Simulation summary

Crystal	Space group	Method	Result	experimental value
tetragonal AlTlSe2	I4/mcm, #140	HSEsol	computed least direct gap 0.88 eV; density 6.38 g/cm³	-
hexagonal CuCaP	P6_3/mmc, #194	hybrid DFT (HSE06)	computed least direct gap 1.52 eV; density 4.01 g/cm³; energy above competing phases -143 meV/atom	-
orthorhombic GeO2	Imma, #74	hybrid DFT (HSE06)	computed least direct gap 4.75 eV; density 3.91 g/cm³	GeO2 (phase not stated): density 4.28 g/cm³; GeO2 (rutile, P42/mnm): band gap 4.68 eV
triclinic Zr2Se5S	P-1, #2	hybrid DFT (HSE06)	computed least direct gap 1.40 eV	-
monoclinic VSbO5	C2/c, #15	hybrid DFT (HSE06)	computed least direct gap 3.49 eV	-
hexagonal HfK2S3	P6_3/mcm, #193	hybrid DFT (HSE06)	computed least direct gap 2.15 eV	-
cubic Ta2NaKO6	Fm-3m, #225	r²SCANh	computed least direct gap 3.52 eV; computed band gap with spin-orbit coupling 3.38 eV; density 6.96 g/cm³; energy above competing phases 14 meV/atom	-
YInN2	R-3m	hybrid DFT (HSE06)	computed least direct gap 2.95 eV	-
rhombohedral NH4SnN2I3	R3m, #160	hybrid DFT (HSE06)	computed least direct gap 2.53 eV	-
LiAlH4	I41/a	hybrid DFT (HSE06)	computed least direct gap 5.08 eV	-
Li3BN2	P42/mnm	hybrid DFT (HSE06)	computed least direct gap 5.25 eV; density 1.79 g/cm³; energy above competing phases -169 meV/atom	Li3BN2 (α, tetragonal, P42212): density 1.75 g/cm³ (experimental density)
monoclinic Li4KBr5	P2_1, #4	DFT (r2SCAN)	computed least direct gap 5.28 eV	-